When tungsten sulfoselenide (P3̄m1, trigonal) (SL with (m, n) = (2, 2)) is calculated with PBE+D3(BJ), the density ρ is 8.769 g/cm³, the mean nearest-neighbor separation is 2.452 angstrom, the length of lattice vector a is 3.215 angstrom, the c is 12.47 angstrom, the avg. distance from S to its 3 NNs is 2.413 angstrom and the avg. distance from Se to its 3 NNs is 2.529 angstrom. We ran DFT-PBE on Sc₂Ta₂AuAg (Cm, monoclinic) and found that its density ρ is 10.86 g/cm³, its mean nearest-neighbor separation is 2.951 angstrom, its length of lattice vector a is 12.74 angstrom, its b lattice parameter is 3.064 angstrom, its c is 6.104 angstrom and its interaxial angle β in the conventional cell is 103.8 deg. We ran DFT-PBEsol on Cd₂Hg₂SeSTe₂ (Pmm2, orthorhombic) (SL with (m, n) = (2, 2)) and found that its density ρ is 6.754 g/cm³, its mean nearest-neighbor separation is 2.656 angstrom, its length of lattice vector a is 4.428 angstrom, its b lattice parameter is 17.73 angstrom, its c is 6.216 angstrom and its avg. distance from S to its 4 NNs is 2.582 angstrom. When Sn₃Ge (P4̄m2, tetragonal) is calculated with DFT-PBEsol, the density ρ is 5.616 g/cm³, the mean nearest-neighbor separation is 2.712 angstrom, the length of lattice vector a is 4.473 angstrom, the c is 6.336 angstrom and the avg. distance from Ge to its 4 NNs is 2.682 angstrom. We ran DFT-PBEsol on Sc4AlGaN6 (P4/nmm) (2 + 2 superlattice) and found that its density ρ is 4.730 g/cm³, its mean nearest-neighbor separation is 2.123 angstrom, its length of lattice vector a is 3.113 angstrom, its c is 26.13 angstrom, its avg. distance from Ga to its 6 NNs is 2.189 angstrom and its avg. distance from Al to its 6 NNs is 2.156 angstrom. We ran DFT-PBE on Cs2Sn2IBrCl4 (P4/mmm) (1 + 1 superlattice) and found that its density ρ is 3.648 g/cm³, its mean nearest-neighbor separation is 3.094 angstrom, its length of lattice vector a is 5.618 angstrom, its c is 12.29 angstrom, its avg. distance from Br to its 2 NNs is 2.936 angstrom and its avg. distance from I to its 2 NNs is 3.208 angstrom. We ran DFT-PBE on MoWN₂ (P3̄m1, trigonal) (SL with (m, n) = (1, 1)) and found that its density ρ is 12.61 g/cm³, its mean nearest-neighbor separation is 2.183 angstrom, its length of lattice vector a is 2.855 angstrom, its c is 5.746 angstrom, its avg. distance from Mo to its 6 NNs is 2.193 angstrom and its avg. distance from W to its 6 NNs is 2.179 angstrom. When Al₂GaP₃ (P3m1, trigonal) is calculated with DFT-PBEsol, the density ρ is 2.946 g/cm³, the mean nearest-neighbor separation is 2.363 angstrom, the length of lattice vector a is 3.862 angstrom, the c is 9.455 angstrom and the avg. distance from Al to its 4 NNs is 2.366 angstrom. We ran DFT-PBE on KNaLi₂Cl₂I₂ (R3m, rhombohedral) (SL with (m, n) = (2, 2)) and found that its density ρ is 3.000 g/cm³, its mean nearest-neighbor separation is 2.916 angstrom, its length of lattice vector a is 4.252 angstrom, its c is 85.00 angstrom, its avg. distance from Na to its 6 NNs is 3.053 angstrom and its avg. distance from K to its 6 NNs is 3.291 angstrom. When Ni2GeSi (Pmc21) is calculated with DFT-PBE, the density ρ is 6.974 g/cm³, the mean nearest-neighbor separation is 2.319 angstrom, the length of lattice vector a is 3.409 angstrom, the b lattice parameter is 5.742 angstrom, the c is 5.306 angstrom and the avg. distance from Ni to its 6 NNs is 2.401 angstrom. When ZnCdS₂ (Pmmn, orthorhombic) (SL with (m, n) = (4, 4)) is calculated with DFT (r2SCAN), the density ρ is 5.485 g/cm³, the mean nearest-neighbor separation is 2.569 angstrom, the length of lattice vector a is 3.685 angstrom, the b lattice parameter is 5.310 angstrom, the c is 14.97 angstrom and the avg. distance from Cd to its 6 NNs is 2.700 angstrom. We ran DFT-PBEsol on Sc₂PBi (R3̄m, rhombohedral) and found that its density ρ is 6.298 g/cm³, its mean nearest-neighbor separation is 2.710 angstrom, its length of lattice vector a is 3.805 angstrom, its c is 20.81 angstrom and its avg. distance from Sc to its 6 NNs is 2.811 angstrom. When HfZrCN (P3m1, trigonal) (SL with (m, n) = (3, 3)) is calculated with DFT-PBE, the density ρ is 9.887 g/cm³, the mean nearest-neighbor separation is 2.282 angstrom, the length of lattice vector a is 3.225 angstrom, the c is 16.54 angstrom, the avg. distance from N to its 6 NNs is 2.328 angstrom and the avg. distance from C to its 6 NNs is 2.307 angstrom. We ran DFT-PBEsol on marcasite-type iron diselenide and found that its density ρ is 7.435 g/cm³, its mean nearest-neighbor separation is 2.330 angstrom, its length of lattice vector a is 4.726 angstrom, its b lattice parameter is 5.694 angstrom, its c is 3.549 angstrom and its avg. distance from Se to its 4 NNs is 2.395 angstrom. When it is measured, the density is 7.134 g/cm³ (ferroselite, 298 K, X-ray cell volume) and a = 4.8 Å (oP6, on the paper's own axes). When In₃PAs₂ (Imm2, orthorhombic) is calculated with DFT-PBEsol, the density ρ is 5.334 g/cm³, the mean nearest-neighbor separation is 2.578 angstrom, the length of lattice vector a is 4.256 angstrom, the b lattice parameter is 12.77 angstrom, the c is 6.017 angstrom and the avg. distance from P to its 4 NNs is 2.558 angstrom. When Ni₆GaGe (P4/mmm, tetragonal) (SL with (m, n) = (2, 2)) is calculated with DFT-PBE, the density ρ is 8.936 g/cm³, the mean nearest-neighbor separation is 2.521 angstrom, the length of lattice vector a is 3.580 angstrom, the c is 14.34 angstrom, the avg. distance from Ga to its 12 NNs is 2.537 angstrom and the avg. distance from Ge to its 12 NNs is 2.529 angstrom.